Calculated properties

| formula | symmetry | case | functional | result |
|---|---|---|---|---|
| tetragonal CrTa2 | No. 139 | [110] axis strained uniaxially by -0.5% | HSE06 | calculated band-gap energy 0.00 eV |
| B2NSb | - | free-standing 2D crystal, in-plane strain: +1.5%, biaxial | LAK | strain energy per atom 4.755 meV per atom; average in-plane stress σ2D (+ tensile, − compressive) 1.563 N/m |
| rhombohedral PbBaPCl | No. 160 | - | TM | volume per atom 31.5 A^3/atom |
| tetragonal Cu4MnS5 | No. 82 | (001) biaxial strain, ε = +1% | BEEF-vdW | density of states N(E) averaged over approximately EF ± 0.2 eV 0.497 states/eV per atom; electron spin polarization in an energy window around EF 32.33 %; largest local magnetic moment (spin contribution) 1.859 Bohr magnetons |